Calculated properties

With rev-vdW-DF2, we obtain for adsorbed Ir(CH₂CHCCH₂) on Ir(111) (remark: this method missed its lab check) a formation energy relative to Ir(s), CH₄(g) and H₂(g) of 4.42 eV.
Calculations on the phosphorus–hydrogen complex (P_In–Hᵢ) in indium(III) phosphide (in its lowest form at each charge) with HSE06 yield a relaxation volume for q = +1, E_F at the VBM of -2.6 Å³, a relaxation volume for q = +1, E_F at the CBM of 11.6 Å³, a ∂E^f/∂ε_biax, (001) plane, tensile ε > 0, q = +1, E_F = VBM of 10 meV/%, a strain sensitivity of the defect formation energy under [110] uniaxial tensile stress, signed minimum over orientations (q = +1, Fermi level at VBM) of -31 meV/% and a formation energy change per unit tensile strain under [110] uniaxial stress, highest value over orientations, q = +1, E_F at the valence band maximum of 41 meV/%.
Calculations on a Hf atom (bonded to 4 O, and to 3 O of the surface) of intact adsorbed Hf(OMe)4 on OH-terminated 4H-SiC(0001) (one OH per surface Si atom) (coverage 1.02 per nm²) with r2SCAN ΔSCF on r2SCAN+rVV10 geometries (remark: not checked against measurements; an idealized termination; less sure for a transition metal in a compound) yield a core-level Hf 4f7/2 binding-energy shift (relative to Hf bonded to 4 O in gaseous Hf(OMe)4) of -0.56 eV, an initial-state part of the Hf 4f7/2 shift (relative to Hf bonded to 4 O in gaseous Hf(OMe)4) of 0.67 eV and a final-state (screening) part of the Hf 4f7/2 shift (relative to Hf bonded to 4 O in gaseous Hf(OMe)4) of -1.23 eV.
With LAK ΔSCF on r2SCAN geometries, we obtain for the mean line of the regular Ti atoms inside the electrode in a stack of amorphous HfO₂ film with TiN(001) top and bottom electrodes and 5.2 × 10¹⁴ cm⁻² of extra oxygen (remark: one small model of the interface; the stack has a lower, rebuilt form) a Ti 2p3/2 XPS peak position in binding energy (E_F = 0, calibrated to one measured peak) of 454.93 eV.